Computed values

* bixbyite indium(III) oxide, complex of In-site Mo and an interstitial F atom, charge +1, spin 1/2, on the In site with 6 O at a mean 2.19 Å, about C1 symmetry, nucleus: In with 6 O at 2.11 to 2.27 Å, 3.39 Å from the atom with the most spin: PBEsol on HSE06 geometries e²Qq/h of ¹¹⁵In 118 MHz, site spin magnetisation (Voronoi-cell integration) 0.006 electrons